* CeZnGeO (P4/nmm): r2SCAN Ce 5d electron count per atom (filled states) 1.6, normalized first moment of the occupied Ce 5d projected density of states about EF -4.50 eV, Ce 4f electron count per atom (filled states) 1.1, normalized first moment of the occupied Ce 4f projected density of states about EF -1.27 eV, Zn 3d electron count per atom (filled states) 9.9, normalized first moment of the occupied Zn 3d projected density of states about EF -7.58 eV